Calculated properties

1. gas-phase dissociative ionization e⁻ + CoMe(CO)4 → Co(CO)4⁺ + CH3 + 2 e⁻: B2GP-PLYP-D3(BJ)//ωB97X-D3(BJ) (remark: not checked against measurements; the double hybrid and the other functionals disagree; a ground state's spin is unsure) thermodynamic threshold (T = 0 K) 10.52 eV
2. polar dissociation of an isolated AgCl(N2) molecule to Ag(N2)⁺ and Cl⁻ by electron impact: CCSD(T)//ωB97X-D3(BJ) (remark: not checked against measurements) thermodynamic threshold (T = 0 K) 7.07 eV
3. the gas-phase dissociative ionization e⁻ + SiH3(OEt) → SiH3⁺ + OEt + 2 e⁻: PBE0-D3(BJ)//ωB97X-D3(BJ) (remark: not checked against measurements; a structure keeps a stray imaginary mode) thermodynamic threshold (T = 0 K) 12.61 eV
4. the gas-phase dissociative ionization e⁻ + VOF2 → VOF⁺ + F + 2 e⁻: CCSD(T)//ωB97X-D3(BJ) (remark: not checked against measurements; some of this molecule's thresholds have a large triples correction) thermodynamic threshold (T = 0 K) 14.47 eV
5. gas-phase ion-pair formation e⁻ + TaCl4(dmae) → TaCl4⁻ + dmae⁺ (rearranged) + e⁻, dmae: 2-dimethylaminoethoxo: r2SCAN-D4//ωB97X-D3(BJ) (remark: not checked against measurements; a ground state's spin is unsure) thermodynamic threshold (T = 0 K) 8.17 eV
6. process e⁻ + HfCl4(OH2) → HfCl4⁻ + H2O (DEA, gas phase): PBE0-D3(BJ)//ωB97X-D3(BJ) (remark: not checked against measurements) thermodynamic threshold (T = 0 K) -0.53 eV
7. polar dissociation of an isolated SiHCl molecule to SiH⁺ and Cl⁻ by electron impact: ωB97M-V//ωB97X-D3(BJ) (remark: not checked against measurements) thermodynamic threshold (T = 0 K) 8.65 eV
8. the gas-phase dissociative ionization e⁻ + Mo(cod)(CO)3 → Mo(cod)(CO)2⁺ + CO + 2 e⁻, cod: 1,5-cyclooctadiene: r2SCAN-D4//ωB97X-D3(BJ) (remark: not checked against measurements) thermodynamic threshold (T = 0 K) 8.66 eV
9. gas-phase dissociative electron attachment e⁻ + BCl2(NMe2) → BCl2⁻ + NMe2: ωB97M-V//ωB97X-D3(BJ) (remark: not checked against measurements) thermodynamic threshold (T = 0 K) 4.00 eV
10. the gas-phase dissociative electron attachment e⁻ + ClO2F → ClO2 + F⁻: B2GP-PLYP-D3(BJ)//ωB97X-D3(BJ) (remark: not checked against measurements) thermodynamic threshold (T = 0 K) -1.36 eV
11. dissociative ionization of gaseous PH2(CF3) by electron impact to give PH2 + CF3⁺ + 2 e⁻: B2GP-PLYP-D3(BJ)//ωB97X-D3(BJ) (remark: not checked against measurements) thermodynamic threshold (T = 0 K) 12.04 eV
12. dissociative ionization of gaseous TaF4(NCO) by electron impact to give TaF4 + NCO⁺ + 2 e⁻: r2SCAN-D4//ωB97X-D3(BJ) (remark: not checked against measurements) thermodynamic threshold (T = 0 K) 16.35 eV
13. gas-phase dissociative electron attachment e⁻ + Al(allyl)Me2 → AlMe2⁻ + allyl: r2SCAN-D4//ωB97X-D3(BJ) (remark: not checked against measurements) thermodynamic threshold (T = 0 K) 1.96 eV
14. the gas-phase dissociative ionization e⁻ + HCNH → HNC⁺ + H + 2 e⁻, parent molecule: iminomethyl radical: PBE0-D3(BJ)//ωB97X-D3(BJ) (remark: not checked against measurements) thermodynamic threshold (T = 0 K) 13.52 eV
15. process FeI(g) + e⁻ → Fe(g) + I⁺(g) + 2e⁻: r2SCAN-D4//ωB97X-D3(BJ) (remark: not checked against measurements; includes a large, rough spin-orbit shift; a ground state's spin is unsure) thermodynamic threshold (T = 0 K) 12.97 eV
16. gas-phase dissociative ionization e⁻ + IrCp(cod) → Ir(cod) + Cp⁺ + 2 e⁻, cod: 1,5-cyclooctadiene: B2GP-PLYP-D3(BJ)//ωB97X-D3(BJ) (remark: not checked against measurements) thermodynamic threshold (T = 0 K) 13.40 eV
17. the gas-phase dissociative ionization e⁻ + TaF3(OH) → TaF2(OH)⁺ + F + 2 e⁻: B2GP-PLYP-D3(BJ)//ωB97X-D3(BJ) (remark: not checked against measurements) thermodynamic threshold (T = 0 K) 13.19 eV
18. gas-phase dissociative electron attachment e⁻ + SiMe2Br2 → SiMe2Br⁻ + Br: B2GP-PLYP-D3(BJ)//ωB97X-D3(BJ) (remark: not checked against measurements) thermodynamic threshold (T = 0 K) 2.53 eV
19. polar dissociation of an isolated GeFI molecule to GeF⁺ and I⁻ by electron impact: PBE0-D3(BJ)//ωB97X-D3(BJ) (remark: not checked against measurements) thermodynamic threshold (T = 0 K) 7.54 eV
20. gas-phase dissociative electron attachment e⁻ + InF3(SMe2) → InF2(SMe2) + F⁻: PBE0-D3(BJ)//ωB97X-D3(BJ) (remark: not checked against measurements) thermodynamic threshold (T = 0 K) 1.33 eV
21. gas-phase reaction e + AlH2(OSiH3) → AlH(OSiH3) + H⁺ + 2e: ωB97M-V//ωB97X-D3(BJ) (remark: not checked against measurements) thermodynamic threshold (T = 0 K) 17.10 eV
22. dissociative ionization of gaseous CHF2CF2CH2F by electron impact to give CHF2CF2 + CH2F⁺ + 2 e⁻, parent molecule: 1,1,2,2,3-pentafluoropropane: CCSD(T)//ωB97X-D3(BJ) thermodynamic threshold (T = 0 K) 13.07 eV
23. gas-phase dissociative ionization e⁻ + PhNMe2 → Ph⁺ + NMe2 + 2 e⁻, parent molecule: N,N-dimethylaniline: B2GP-PLYP-D3(BJ)//ωB97X-D3(BJ) (remark: this method's mean absolute error is over its lab check's limit) thermodynamic threshold (T = 0 K) 12.16 eV
24. gas-phase dissociative electron attachment e⁻ + SbHMe2 → SbMe2 + H⁻: B2GP-PLYP-D3(BJ)//ωB97X-D3(BJ) (remark: not checked against measurements) thermodynamic threshold (T = 0 K) 2.21 eV
25. dissociative ionization of gaseous MnCl(CO)4 by electron impact to give MnCl(CO)3 + CO⁺ + 2 e⁻: ωB97M-V//ωB97X-D3(BJ) (remark: not checked against measurements) thermodynamic threshold (T = 0 K) 15.09 eV
26. gas-phase dissociative ionization e⁻ + SeMe(iPr) → Se(iPr)⁺ + CH3 + 2 e⁻: B2GP-PLYP-D3(BJ)//ωB97X-D3(BJ) (remark: not checked against measurements) thermodynamic threshold (T = 0 K) 11.06 eV
27. the gas-phase ion-pair formation e⁻ + GeCl2(OH) → GeCl2⁺ + OH⁻ + e⁻: ωB97M-V//ωB97X-D3(BJ) (remark: not checked against measurements) thermodynamic threshold (T = 0 K) 10.56 eV
28. gas-phase reaction e + H2NO → HNO + H⁺ + 2e: PBE0-D3(BJ)//ωB97X-D3(BJ) (remark: not checked against measurements) thermodynamic threshold (T = 0 K) 16.58 eV
29. Cl⁻ + Te channel in DEA to gaseous TeCl: PBE0-D3(BJ)//ωB97X-D3(BJ) (remark: not checked against measurements) thermodynamic threshold (T = 0 K) -0.80 eV
30. gas-phase dissociative electron attachment e⁻ + Ru(CO)(CNMe) → Ru(CO) + CNMe⁻ (as loosely held pieces), CNMe: methyl isocyanide: PBE0-D3(BJ)//ωB97X-D3(BJ) (remark: not checked against measurements; a ground state's spin is unsure) thermodynamic threshold (T = 0 K) 2.16 eV
31. gas-phase dissociative electron attachment e⁻ + APTES → Si(OEt)3 + NH2CH2CH2CH2⁻, parent molecule: (3-aminopropyl)triethoxysilane: PBE0-D3(BJ)//ωB97X-D3(BJ) (remark: not checked against measurements) thermodynamic threshold (T = 0 K) 3.78 eV
32. the gas-phase dissociative ionization e⁻ + SiMe(NCO) → SiMe + NCO⁺ + 2 e⁻: ωB97M-V//ωB97X-D3(BJ) (remark: not checked against measurements) thermodynamic threshold (T = 0 K) 16.53 eV